DFT results

Formula	Symmetry	Case	Method	Result
Bi2AsS2	No. 12	-	perturbation theory (r2SCAN)	ε∞ (AMSET input) 15.1
Ga4WO6Se2	No. 6	-	r2SCAN+rVV10	cell volume per atom 13 Å3/atom
BAs	P42/mnm	(001) surface	DFT-r2SCAN	surface energy per unit area 1.1 J/m^2
lambda-praseodymium orthoborate	-	temperature: 1600	PET-OMat corrected by r2SCAN	CTE anisotropy Δα (max − min over a, b and c) between 300 K and 1600 K, from MD using a DFT-corrected force field 17.6 ppm/°C
Cs3TaNb2O6F6	No. 7	-	DFT-r2SCAN	clamped-ion dielectric permittivity ε(∞) 3.35; lowest optical phonon frequency at Γ 36 cm⁻¹; highest zone-centre vibrational frequency including the LO shift 937 cm⁻¹; mean wavenumber of the polar vibrational modes 129 cm⁻¹
NiZnAs	F-43m	spin-orbit: if heavy	isotropic Eliashberg theory in r2SCAN	superconducting Tc within the isotropic approximation to Eliashberg theory 3.8 K
LaGdCuTiO6	No. 4	-	HSE06, on the structure from r2SCAN+U	clamped-ion dielectric permittivity ε(∞) 4.95
CdZnSi2P4	No. 82	-	an optimally tuned hybrid (PBE-based, with a spin-orbit correction)	calculated band gap indirectness (E_dir − Eg) from the optimally tuned hybrid 0.00 eV
Pt4TeSe4	P-3m1	-	vdW-DF3-opt2	heat of formation -0.2 eV/atom
Ru3PdIn4	No. 229	-	r2SCAN+rVV10	K0 179 GPa
NaLi5Zn3Se3S3	P31m	-	r2SCAN, for one domain at 0 K	absolute c-axis piezoelectric strain coefficient d33 16.5 pC/N
MnAlNbO5	No. 2	-	r2SCAN+U	cell volume per atom 13 Å3/atom